DFT results

compound	space group	case	theory	remark	result
ErSnO	P4/nmm	-	HSE	-	density of states within about 0.2 eV of the Fermi level 0.170 states/eV per atom; spin polarisation near the Fermi level -1.09 %; largest spin moment on one atom 2.972 μB
Ir3Pt2Ni	C2/m	-	r2SCAN+rVV10	-	density of states within about 0.2 eV of the Fermi level 1.244 states/eV per atom
Co2WGe3	P-4m2	-	GGA-PBEsol	-	density of states within about 0.2 eV of the Fermi level 0.211 states/eV per atom; shear modulus (Hill average) 67.69 GPa; Young's modulus (Hill average) 180.4 GPa; elastic constant C11 301.3 GPa; elastic constant C12 118.5 GPa; elastic constant C13 119.8 GPa
UCoP2	P4/nmm	+2% uniaxial strain parallel to [001]	GGA-PBEsol	-	density of states within about 0.2 eV of the Fermi level 1.621 states/eV per atom; spin polarisation near the Fermi level 53.13 %; largest spin moment on one atom 1.350 μB; energy relative to the unstrained cell 1.603 meV/atom; uniaxial stress, positive in tension 1.804 GPa
Sc2BC2	I4/mmm	-	r²SCAN	-	density of states within about 0.2 eV of the Fermi level 0.353 states/eV per atom
Ba2Ag4InPb3	P-4m2	-	HSE03	-	density of states within about 0.2 eV of the Fermi level 0.482 states/eV per atom
Bi2Sb2Se3Te3	Imm2	-	GGA-PBEsol	-	density of states within about 0.2 eV of the Fermi level 0.619 states/eV per atom
HfTaSe4	P-3m1	+1.5% biaxial strain in the (0001) plane	r²SCAN	-	density of states within about 0.2 eV of the Fermi level 0.404 states/eV per atom
V2GaC	P63/mmc	-	r2SCAN+rVV10	-	density of states within about 0.2 eV of the Fermi level 0.564 states/eV per atom
CoCuInSb	P2/m	+1.6% strain along the [010] axis, no transverse cell relaxation	WC	-	density of states within about 0.2 eV of the Fermi level 0.543 states/eV per atom
CeCoNiAs2	P4/nmm	-	GGA-PBEsol	doubtful	density of states within about 0.2 eV of the Fermi level 0.899 states/eV per atom
Ca2ZnSi	Fm-3m	-	HSE	-	density of states within about 0.2 eV of the Fermi level 0.150 states/eV per atom; mean Fermi velocity 4.361 10⁵ m/s
Ru2AgCu3	Amm2	-	r2SCAN+SOC	-	density of states within about 0.2 eV of the Fermi level 1.044 states/eV per atom
Ca2Ir4ZnPb3	P-4m2	-	r2SCAN+rVV10	-	density of states within about 0.2 eV of the Fermi level 0.482 states/eV per atom
V3Ge	Pm-3n	in the V3Sn lattice	GGA-PBEsol	-	density of states within about 0.2 eV of the Fermi level 1.635 states/eV per atom
Sc2Ir2Al	Immm	-	r²SCAN	-	density of states within about 0.2 eV of the Fermi level 0.454 states/eV per atom; shear modulus (Hill average) 49.72 GPa; Young's modulus (Hill average) 134.7 GPa; Poisson's ratio (Hill average) 0.354; longitudinal speed of sound in a polycrystal 4.838 km/s; transverse speed of sound in a polycrystal 2.298 km/s